Calculated properties

Q: What does DFT-PBEsol give for a Sc-for-Ti substitution (site 2 of 2) in Ti$_{3}$La$_{4}$O$_{12}$ in #148 (substituted fraction x = 1/6)?
A: The total spin moment m$_{s}$ of the cell is 0.968 μB and the largest single-site spin moment (m$_{max}$) is 0.194 μB.

Q: What does rVV10 give for a Ga-for-W substitution in MoW$_{2}$NbS$_{8}$ in #44 (substituted fraction x = 1/4)?
A: The substitutional energy is 4.07 eV.

Task: estimate the DFT (LDA) result for a Ge-for-In substitution in InBi (indium monobismuthide) in #187 (substituted fraction x = 1/18) (remark: doubtful: the cells may differ in a second way, such as a distortion that only some of them made, so their differences needn't come from the stated change).
Answer: N(E) within ~0.4 eV of E$_{F}$ 0.495 states/eV per atom

Task: estimate the DFT-r2SCAN result for a neutral H interstitial defect in ZnPtRhNb in #119 (supercell size: 32 atoms).
Answer: N(E) within ~0.4 eV of E$_{F}$ 0.471 states/eV per atom

Q: What does TM give for the (100) surface plane of MnK$_{2}$I$_{5}$ in #107 (slab thickness = 8.3 Å)?
A: The largest single-site spin moment (m$_{max}$) is 3.867 μB.

Task: estimate the DFT-r2SCAN result for a neutral Si antisite on the P site in Hf$_{6}$Si$_{2}$P in #157 (supercell size: 54 atoms).
Answer: N(E) within ~0.4 eV of E$_{F}$ 0.325 states/eV per atom

Q: What does DFT-r2SCAN give for a neutral C interstitial in MgLaSn in P63/mmc (36-atom cell)?
A: The greatest distance moved by any host atom is 0.221 Å.

Q: What does DFT (LDA) give for a Mg-for-Mn substitution in Al$_{9}$Mn$_{3}$Si in #194 (substituted fraction x = 1/6) (remark: doubtful: the moment doesn't fit the electron count, so bands are partly filled on this k-mesh)?
A: The total spin moment m$_{s}$ of the cell is 2.419 μB and the largest single-site spin moment (m$_{max}$) is 0.695 μB.

Q: What does WC give for TaAgSrS$_{4}$ in #11?
A: The calculated E$_{gap}$ is 1.95 eV.

Q: What does DFT-PBEsol give for a neutral Ga self-interstitial in Al$_{5}$GaAs$_{4}$Sb$_{2}$ in #3 (24-atom cell, chemical potentials of the pure elements)?
A: The E$_{f}$ is 1.90 eV.

Q: What does PET-OMAD-S (machine-learned potential) give for Se substituting for P (next to 6 Rh and 3 Ti) in TiRhP in P31m (1 in 9)?
A: The substitutional energy is 1.45 eV.

Q: What does r2SCAN+SOC give for an Al-for-Ga substitution in GaIr$_{7}$ in #225 (substituted fraction x = 1/4)?
A: The substitutional energy is -1.31 eV.

Task: estimate the DFT-PBEsol result for PdSrSi$_{3}$ in #107.
Answer: N(E) within ~0.4 eV of E$_{F}$ 0.325 states/eV per atom

Q: What does DFT-PBEsol give for the (0001) surface plane of SnPd$_{2}$Se$_{3}$ in #164 (slab thickness = 10.0 Å)?
A: The surface formation energy is 0.38 J/m2.

Task: estimate the DFT-HSE06 result for the (001) surface plane of Pd$_{4}$ScAs$_{2}$ in #136 (slab thickness = 10.0 Å).
Answer: work function Φ 4.68 eV

Q: What does DFT-r2SCAN give for the (110) surface plane of NiRh$_{4}$Ir$_{4}$ in #139 (slab thickness = 11.3 Å)?
A: The work function Φ is 5.25 eV.

Task: estimate the DFT (LDA) result for ordered Cd$_{0.25}$Zn$_{0.75}$Se in #121.
Answer: volume per atom 22.8 Å3/atom

Q: What does BEEF-vdW give for a neutral O monovacancy in TlWOBr$_{4}$ in #12 (supercell size: 28 atoms)?
A: The N(E) within ~0.4 eV of E$_{F}$ is 0.601 states/eV per atom.

Task: estimate the r2SCAN+D3(BJ) result for As substituting for Si (4-fold site) in Ba2MgAu4Si3 in P-4m2 (1 in 12).
Answer: N(E) within ~0.4 eV of E$_{F}$ 0.398 states/eV per atom

Task: estimate the DFT-HSE06 result for a Cu-for-Cd substitution in SnCdAg$_{2}$STe$_{3}$ in #8 (substituted fraction x = 1/4).
Answer: calculated largest spacing between adjacent energy levels near the Fermi level 0.534 eV and calculated energy separation between the highest filled and lowest empty states 0.000 eV

Task: estimate the DFT-PBEsol result for the (0001) surface of HoOF in R-3m (18.8 Å film).
Answer: E$_{vac}$ − E$_{VBM}$ 5.29 eV

Task: estimate the DFT-PBEsol result for Pd$_{6}$Pt$_{2}$V in #69.
Answer: formation energy per atom -0.23 eV per atom

Task: estimate the DFT-r2SCAN result for FeLaBaO$_{4}$ in #107.
Answer: lattice constant a 3.909 Å and cell length c 13.49 Å

Task: estimate the SG4 result for UWC2 in Pnma.
Answer: N(E) within ~0.4 eV of E$_{F}$ 0.960 states/eV per atom

Q: What does PBEsol+DMFT give for the (101) surface of NbSiSb in P4/nmm (6.6 Å film)?
A: The largest local d moment surviving at long times in the paramagnet is 0.496 μB, the maximum instantaneous local moment of a d shell is 1.807 μB and the mass enhancement m*/m is 1.356.

Q: What does DFT-r2SCAN give for the (010) surface of CdHg4S5 in Cm (4.2 Å film)?
A: The surface formation energy is 0.23 J/m2.

Q: What does HSE12s give for Zr$_{3}$C$_{2}$ in #71?
A: The volume per atom is 15.5 Å3/atom.

Task: estimate the DFT-r2SCAN result for a (010)-oriented film of VTiO$_{4}$ (~8 Å thick ({100} of the parent tetragonal lattice), outermost O replaced by S).
Answer: electron affinity 4.88 eV

Task: estimate the DFT-PBEsol result for a Bi-for-Si substitution (site 1 of 3) in HP2-silicon(IV) sulfide in #14 (substituted fraction x = 1/12) (remark: doubtful).
Answer: total spin moment m$_{s}$ of the cell 0.333 μB and largest single-site spin moment (m$_{max}$) 0.067 μB

Task: estimate the DFT-PBEsol result for the (100) surface plane of AlCu$_{2}$Ag in #59 (slab thickness = 8.6 Å).
Answer: work function Φ 4.81 eV

Task: estimate the DFT-HSE06 result for the (010) surface plane of Rh$_{2}$CaB$_{2}$ in #70 (slab thickness = 9.2 Å).
Answer: work function Φ 4.21 eV

Q: What does MGGAC give for the (10$\bar{1}$0) surface plane of RuSc$_{6}$P$_{2}$ in #189 (slab thickness = 18.5 Å)?
A: The N(E) within ~0.2 eV of E$_{F}$ is 0.910 states/eV per atom.